With DFT-r2SCAN, we obtain for aluminum replacing gallium in W3Ga (Pm-3n, No. 223) (1 of 8 replaced) a cell parameter a of 4.973 Å, an average distance from the dopant site to its 12 nearest neighbors of 2.777 Å and a relative change in volume per atom of 0.031 %. With DFT-HSE06, we obtain for silver replacing magnesium (site 2 of 2) in MgSe (Pmmn, No. 59) (1 of 24 replaced) a cell parameter a of 4.250 Å, a unit cell dimension b of 13.01 Å, a cell parameter along the c axis of 6.186 Å, an average distance from the dopant site to its 4 nearest neighbors of 2.651 Å and a relative change in volume per atom of 0.357 %. Calculations on Na2SiTeO6 (R3, No. 146) with DFT-HSE06 yield a cell parameter a of 4.974 Å and a cell parameter along the c axis of 15.99 Å. With DFT-r2SCAN, we obtain for TiFePt2 (I4/mmm, No. 139) a cell parameter a of 3.888 Å, a cell parameter along the c axis of 7.645 Å, a calculated density of 14.19 g/cc, an average distance from each atom to its closest neighbor of 2.726 Å and a shortest interatomic contact of 2.726 Å. With DFT-PBEsol, we obtain for AlB2 (P6/mmm) a cell parameter a of 3.000 Å and a cell parameter along the c axis of 3.257 Å. In experiments on it, a = 3, c = 3.24 Å (hexagonal). With DFT-r2SCAN, we obtain for Sc3Co2Si3 (Cmcm, No. 63) a cell parameter a of 3.910 Å, a unit cell dimension b of 9.901 Å and a cell parameter along the c axis of 12.77 Å. With DFT-r2SCAN, we obtain for rhenium replacing aluminum (site 2 of 2) in D022 VAl3 (1 of 27 replaced) a cell parameter a of 3.758 Å, a cell parameter along the c axis of 8.196 Å, an average distance from the dopant site to its 12 nearest neighbors of 2.705 Å and a relative change in volume per atom of 0.202 %. With DFT-HSE06, we obtain for P substituting for O (site 6 of 6) in Sr4Hf3ZrO12 (P-1) (1 in 24) a cell parameter a of 5.782 Å, a unit cell dimension b of 5.789 Å, a cell parameter along the c axis of 8.478 Å, an average distance from the dopant site to its 2 nearest neighbors of 2.473 Å and a relative change in volume per atom of 3.668 %.